Computed values

When 3-fold coordinated V_O with a neighboring Sc atom in HfO2 for Δμ(O) = −3 eV is calculated with VASP (HSE06 single points, Freysoldt), the depth of the first electron is 1.75 eV, the relaxation energy of the first electron is 1.19 eV, the correlation energy U is 0.645 eV and the binding energy is 0.917 eV.